DFT results

compound	case	method	result
atomic hydrogen incorporated interstitially just below the (111)-oriented Mo surface	1.9 hydrogen atoms per nm², in the most stable of the sites lying 2.15 to 4.3 Å under the surface	rev-vdW-DF2	vertical position of H above the clean surface's outermost atoms -4.70 Å; minimum H–Mo interatomic distance 1.84 Å; AIM atomic charge q_H -0.49 e
interstitial H in the subsurface of Al/Ru-terminated RuAl(110)	most stable subsurface site within 2.15 Å of the surface, 1.3 H per nm²	rev-vdW-DF2	vertical position of H above the clean surface's outermost atoms -0.33 Å; minimum H–Ru interatomic distance 1.74 Å; minimum H–Al interatomic distance 1.82 Å; AIM atomic charge q_H -0.59 e
H at a subsurface interstitial site of Al-terminated θ-CuAl2(001)	1.4 hydrogen atoms per nm², in the most stable of the sites lying 2.15 to 5 Å under the surface	rev-vdW-DF2	vertical position of H above the clean surface's outermost atoms -5.17 Å; minimum H–Al interatomic distance 1.68 Å; AIM atomic charge q_H -0.92 e